Calculated properties

formula & symmetry & system & functional & remark & result \\
\hline
MgHg$_2$Te$_3$ & P3m1 & neutral Va$_{Mg}$ (site 1 of 2), 48 atoms per supercell, pure elements as reference & r2SCAN meta-GGA & - & formation energy 3.62 eV \\
AlOCl & Pca21 & sheet, 2 layers & DFT-LDA & - & ionization energy 8.07 eV \\
Ag$_2$Al & P4/nmm & (110) facet, thickness t = 8.1 Å & HSE06 hybrid DFT & doubtful & density of states within about 0.2 eV of the Fermi level 0.276 states/eV per atom \\
manganese hexafluorotitanate (MnTiF$_6$) & Fm$\bar{3}$m & (001) facet, thickness t = 7.9 Å & r2SCAN+rVV10 & - & net magnetic moment 0.62 μB/atom \\
zincblende Si$_{0.5}$Ge$_{0.5}$ & - & Ni$_{Si}$, site fraction 1/27 & r2SCAN meta-GGA & doubtful & substitution energy 1.03 eV \\
YNbSi & P4/nmm & (100) facet, thickness t = 5.9 Å & MACE-MPA-0 (machine-learned potential) & - & surface energy 1.58 J/m2 \\
TiNb$_2$Mo & Fm$\bar{3}$m & (110) facet, thickness t = 4.5 Å & DFT (PBEsol) & - & work function 4.44 eV \\
ScVF$_6$ & Fm$\bar{3}$m & neutral Va$_{V}$, 32 atoms per supercell, pure elements as reference & WC & doubtful: it includes the strain energy of another functional's geometry & formation energy 9.13 eV \\